Computed values

crystal, space group, theory, mean atomic volume [Å³ per atom]
Tl2Te2Se, Pnma, r2SCAN meta-GGA, 34